Calculated properties

an O vacancy near the interface of monoclinic ZrO2(001) on amorphous SiO2, 2.6 Å into the monoclinic ZrO2 from interface 2, at a site bonded to 4 Zr
functional: HSE06 hybrid DFT
remark: one site in one model; this method missed its lab check
E(+2/+1) − Ev, m-ZrO2: 3.79 eV
(+2/+1) charge-state transition energy measured downward from the bottom of the monoclinic ZrO2 conduction band: 1.42 eV
thermodynamic charge-state transition energy (+2/+1) measured from the valence band top of amorphous SiO2: 4.41 eV
(+2/+1) charge transition level below the CBM of amorphous SiO2: 3.07 eV
E(+1/0) − Ev, m-ZrO2: 3.96 eV
(+1/0) charge-state transition energy measured downward from the bottom of the monoclinic ZrO2 conduction band: 1.25 eV